Calculated properties

| Formula | Symmetry | Case | Functional | Remark | Result |
|---|---|---|---|---|---|
| Nd2SiI2 | R-3m | - | HSE06+D3 | 4f moments left out | net magnetization 0.00 μB per atom |
| NaNd5Se8 | I-4 | - | r²SCAN+rVV10 | - | ΔHf -2.15 eV atom⁻¹ |
| ordered Ag2Hf0.75Zr0.25P2O8 | P-1 | - | r²SCANh | - | theoretical band-gap energy (incl. SOC) 4.29 eV; calculated density 5.08 g/cm3; energy above the lowest-energy combination of other phases 46 meV atom⁻¹ |
| YAl3N4 | Cm | - | HSE06 | - | theoretical direct gap Eg^dir 4.28 eV; theoretical band-gap energy (incl. SOC) 3.70 eV |
| Y4Al2O | I4/mmm | - | r2SCAN | - | elongation of the Wulff shape 1; degree of flatness of the equilibrium particle shape 1.28; percentage of total facet area from the dominant form in the equilibrium morphology 30 %; area-weighted mean surface energy from the Wulff construction 1.02 J/m²; ΔEf (5 nm particle) -0.929 eV atom⁻¹; particle sphericity from the Wulff construction 0.94 |
| Nb2Fe3Ir | P63/mmc | (10-10) surface plane | RPBE | on (10−10), next to Nb | dissociation barrier of adsorbed H2 (RPBE) 0.14 eV; RPBE transition-state energy for H2 dissociation -0.04 eV |
| Ra2Ti3Ta4O18 | P21/c | - | r2SCAN | - | volume 13.0 Å³ per atom |
| BaRu2P2 | I4/mmm | - | r2SCAN | - | net magnetization 0.00 μB per atom |
| AgInGeS4 | I-4 | - | r²SCAN+rVV10 | - | theoretical energy gap 1.30 eV |
| Sm3Cu4Sn4 | Immm | (121) surface plane | r2SCAN | - | γ_surf 1.03 J/m² |
| Fe4Co5 | I4/mmm | - | r2SCAN | - | mean formation energy of a set of vacancies 1.93 eV |
| LuAl3C3 | P63/mmc | temperature: 300, doping: 20 | r²SCAN's bands with HSE06's correction to the gap (with spin-orbit coupling) | - | theoretical Eg with SOC (negative values indicate band overlap) 0.70 eV |
| ZnGa2GeN4 | I-42m | - | HSE06 | - | valence-band Nv*K* at the HSE06 level 1.6; smallest eigenvalue of the HSE06 hole effective mass tensor 0.78 m₀; HSE06 hole effective mass along the heaviest direction 1.00 m₀; HSE06 minimum direct VB1–VB2 splitting near the VBM 0.01 eV; assured Nv*K* for holes (HSE06) 1.6; assured DOS mass md* for holes from HSE06 1.27 m₀ |
| PrBi2O4Cl | P4/mmm | - | r2SCAN | - | electron density-of-states effective mass 0.30 m₀; DOS effective mass md* for holes 2.88 m₀; average hole effective mass (r2SCAN) 1.11 m₀; closest approach in energy of the next band to the lowest conduction band in the vicinity of the CBM 2.51 eV; electron effective mass in the lightest direction 0.24 m₀; maximum directional electron effective mass 0.50 m₀ |
| TlSb(PO4)2 | P-3 | - | r²SCAN+rVV10 | - | volume 14.1 Å³ per atom |
| DyTiSbO6 | P312 | - | r2SCAN | - | volume 12.5 Å³ per atom |
| RuCuBe2 | P4/mmm | (100) surface | r2SCAN | - | γ_surf 2.73 J/m² |
| Zr3SnC | Cmcm | - | r2SCAN | - | volume 19.0 Å³ per atom |
| Tl2PbSiTe4 | I-42m | - | r²SCAN+rVV10 | - | theoretical energy gap 0.83 eV |
| SrMg2As2 | P-3m1 | - | r²SCAN+rVV10 | - | ΔHf -1.16 eV atom⁻¹ |
| Ho3Ag4Sn4 | Immm | (121) surface plane | the study of adsorption in BEEF-vdW (on RPBE's structures) | - | BEEF-vdW ensemble spread of the O* binding energy 0.36 eV; Bayesian error estimate for the OOH adsorption energy (BEEF-vdW) 0.35 eV; σ_BEEF-vdW(ΔE_ads(O) − ΔE_ads(OOH)) 0.20 eV |
| Li2FeAlO4 | C2221 | - | r²SCAN+U | - | ΔHf -2.45 eV atom⁻¹ |
| Ti2Cr3Si | P63/mmc | (10-13) surface plane, spin polarisation off | r2SCAN | - | γ_surf 2.83 J/m² |
| TiNb2B4 | Immm | (001) surface plane | PBEsol | - | vacuum work function 4.13 eV |